DFT results

RPBE//rev-vdW-DF2 gives N2H4 adsorbed on the Rh(111) surface with 1.3 preadsorbed acetylacetonate ligands per nm² (1.57 nm² cell, acac: acetylacetonate) (remark: the same calculation in rev-vdW-DF2 missed its lab check on clean surfaces) an Ead (negative = bound) of -0.76 eV.
RPBE-D3//r2SCAN+rVV10 gives HfCl4 adsorbate on Ge(111) with a complete Ge–Cl termination layer (adsorbed as the whole molecule, 0.80 per square nanometre) (remark: not checked against measurements) an energy of adsorption, negative when adsorption is favorable of -0.31 eV.
ωB97M-V//r2SCAN+rVV10 predicts that iPrNH2 adsorbed on hydroxylated α-Al2O3(0001), with 15.3 bridging OH per nm² (adsorbed as the whole molecule, 0.73 per square nanometre) (remark: not checked against measurements) has an energy of adsorption, negative when adsorption is favorable of -0.65 eV.
RPBE-D3//r2SCAN+rVV10 predicts that Ta(NMe2)5 adsorbed on a free monolayer of MoS2, with one top S in 16 missing (coverage 0.72 per nm², intact) (remark: not checked against measurements; the gap nearly closes, so it's sensitive to the cell and method) has an energy of adsorption, negative when adsorption is favorable of -0.97 eV.
RPA@PBEsol//r2SCAN+rVV10 predicts that AlMe3 adsorbed on bare α-quartz SiO2(0001), closed by siloxane bridges (adsorbed as the whole molecule, 0.70 per square nanometre) (remark: not checked against measurements; counts from the monomer, though the vapour can be largely dimers) has an energy of adsorption, negative when adsorption is favorable of -0.37 eV.
rev-vdW-DF2 predicts that NiCl2 adsorbed on Ni-terminated δ-Ni2Si(100) (axes b < a < c) (remark: this method missed its lab check) has an Ead (negative = bound) of -3.88 eV and a formation energy (reference species: Ni(s), HCl(g), H2(g)) of -2.46 eV.
r2SCAN+rVV10//rev-vdW-DF2 gives CH3CH2CH3* on Si-terminated TiSi2(021) (C49 phase, cell with a < c < b) (remark: the same calculation in rev-vdW-DF2 missed its lab check) an Ead (negative = bound) of -0.28 eV and an E_form using CH4 gas and H2 gas as references of 1.23 eV.
rev-vdW-DF2//r2SCAN+rVV10 gives AlEt3 adsorbed on bare β-Ga2O3(010) (adsorbed as the whole molecule, 0.73 per square nanometre) (remark: not checked against measurements; partly dissociated, with a bond stretched by over 18%; counts from the monomer, though the vapour can be largely dimers; the surface is metastable, as it has a lower form; at best metastable, as a reacted form is lower in r2SCAN+rVV10) an energy of adsorption, negative when adsorption is favorable of -2.75 eV.
RPBE-D3//r2SCAN+rVV10 predicts that SiMe4 adsorbed on β-Si3N4(0001) with 6.0 F and 6.0 NH per nm² (adsorbed as the whole molecule, 0.67 per square nanometre) (remark: not checked against measurements) has an energy of adsorption, negative when adsorption is favorable of -0.37 eV.
r2SCAN+rVV10 gives SiCl4 adsorbed on bare Cu(111) (coverage 1.14 per nm², intact) (remark: this method missed its lab check; at best metastable, as a reacted form is lower in r2SCAN+rVV10) an energy of adsorption, negative when adsorption is favorable of -0.51 eV.
r2SCAN+rVV10 predicts that CF2 on bare wurtzite-structured ZnO(10-10) (adsorbed as the whole molecule, 0.75 per square nanometre) (remark: not checked against measurements; a bond of the surface opens) has an energy of adsorption, negative when adsorption is favorable of -2.39 eV.
RPBE-D3//r2SCAN+rVV10 predicts that Ta(NtBu)(NEt2)3 adsorbed on bare anatase TiO2(101) (adsorbed as the whole molecule, 0.52 per square nanometre) (remark: not checked against measurements) has an energy of adsorption, negative when adsorption is favorable of -1.59 eV.
r2SCAN+rVV10//rev-vdW-DF2 gives N2H4 adsorbed on Ru(0001) with an O precoverage of 11.8 nm⁻² (slab cell with a surface area of 1.02 nm²) (remark: the same calculation in rev-vdW-DF2 missed its lab check on clean surfaces) an Ead (negative = bound) of -1.66 eV and an adsorption energy relative to that on the clean surface (positive = destabilized) of 0.26 eV.
rev-vdW-DF2//r2SCAN+rVV10 predicts that Si(100)-(2×1) with one OH and one H on each dimer (OH all on the same side of the row) and adsorbed SF4 (adsorbed as the whole molecule, 0.85 per square nanometre) (remark: not checked against measurements; at best metastable, as a reacted form is lower in r2SCAN+rVV10) has an energy of adsorption, negative when adsorption is favorable of -0.48 eV.
rev-vdW-DF2 gives SiMeCl3 adsorbed on bare Co(0001) (adsorbed as the whole molecule, 1.19 per square nanometre) (remark: the same calculation in r2SCAN+rVV10 missed its lab check; at best metastable, as a reacted form is lower in r2SCAN+rVV10) an energy of adsorption, negative when adsorption is favorable of -0.47 eV.
rev-vdW-DF2 predicts that atomic N adsorbed on bare Ta(110) (coverage 0.81 per nm²) (remark: the same calculation in r2SCAN+rVV10 missed its lab check) has an energy of adsorption, negative when adsorption is favorable of -8.23 eV and an E_ads (vs. ½ N2) of -3.07 eV.